r2SCAN predicts that V6GaSi (Pm-3) has a ΔHf of -0.37 eV/atom. r²SCAN+D4 predicts that monoclinic YO(OH) has a ΔHf of -2.91 eV/atom. r²SCAN+rVV10 predicts that NaInBi2 (P4/mmm) has a ΔHf of -0.17 eV/atom. r2SCAN gives Ta₄Ni₄GeSi₃ (Pm) a ΔHf of -0.65 eV/atom. r²SCAN+D4 predicts that CdClF (Pnma) has a ΔHf of -1.92 eV/atom. r2SCAN gives TiRuIrIn (R-3m) a ΔHf of -0.62 eV/atom. r2SCAN gives NiPtCuGa (Pmmm) a ΔHf of -0.39 eV/atom. r2SCAN gives LaB2C4 (Cmcm) a ΔHf of -0.32 eV/atom. r2SCAN gives LaIrBeH₂ (P6₃/mmc) a ΔHf of -0.59 eV/atom. r²SCAN+rVV10 predicts that PbHgSb₂Te₄ (R-3m) has a ΔHf of -0.17 eV/atom. r2SCAN predicts that scheelite-type SmAsO₄ has a ΔHf of -2.60 eV/atom. r2SCAN gives TlTaF₆ (R-3) a ΔHf of -3.18 eV/atom.